Simulation summary

Calculations on monoclinic Mg3Fe2H14 (Pm, No. 6) with r2SCAN yield an enthalpy of formation of -0.14 eV per atom.
With r2SCAN, we obtain for CuZn2GaSe4 (I-4) an enthalpy of formation of -0.71 eV per atom.
Calculations on Cr2SI3 (Ima2) with r²SCAN+rVV10 yield an enthalpy of formation of -0.65 eV per atom.
With r2SCAN, we obtain for Sr3EuO4 (C2/m) an enthalpy of formation of -2.97 eV per atom.
Calculations on hexagonal Ca2Ni12As7 (P-6, No. 174) with r2SCAN yield an enthalpy of formation of -0.49 eV per atom.
Calculations on orthorhombic KMnO2 (Pmn21, No. 31) with PBE0 yield an enthalpy of formation of -1.81 eV per atom.
With r2SCAN, we obtain for Ba2HfReO6 (Fm-3m) (no spin) an enthalpy of formation of -2.90 eV per atom.
Calculations on rhombohedral WIr2B3 (R32, No. 155) with r2SCAN yield an enthalpy of formation of -0.21 eV per atom.
Calculations on monoclinic CoTcO4 (C2/m, No. 12) with r²SCAN+U yield an enthalpy of formation of -1.50 eV per atom.
With rev-vdW-DF2, we obtain for orthorhombic Tl2HgO2 (Cmce, No. 64) an enthalpy of formation of -0.52 eV per atom.
Calculations on tetragonal vanadyl molybdate (P4/n, No. 85) with HSE06+D3 yield an enthalpy of formation of -2.11 eV per atom.
With PBE, we obtain for tetragonal NaSr4As2Te (I4/mcm, No. 140) an enthalpy of formation of -1.05 eV per atom.